compound & space group & system & functional & result \\
\hline
L21 TiCo$_2$Al & - & Ru$_{\mathrm{Ti}}$ defect, site fraction 1/8 & r2SCAN & density of states within about 0.4 eV of the Fermi energy 0.305 states/eV per atom; degree of spin polarisation around E$_F$ 82.61 %; net spin magnetic moment per cell 12 Bohr magnetons; maximum spin magnetic moment on a single atom 1.423 Bohr magnetons \\
orthorhombic LiAg$_4$Cu & Amm2, no. 38 & - & r2SCAN & density of states within about 0.4 eV of the Fermi energy 0.274 states/eV per atom \\